{"formula": "m-HfO2", "case": "Vac_O-Nb_Hf complex, charge +2, spin 1/2, on the O site with 3 Hf at a mean 2.08 Å, about C1 symmetry, nucleus: Hf with 7 O at 2.04 to 2.27 Å, 3.42 Å from the atom with the most spin", "xc": "r2SCAN on HSE06 geometries", "remark": "hardly checked against measurements for such a metal; the isotropic part lacks core polarization", "¹⁷⁷Hf Fermi contact hyperfine interaction [MHz]": 10.4, "axial part (A∥ − A_iso)/2 of the ¹⁷⁷Hf hyperfine tensor [MHz]": 0.41}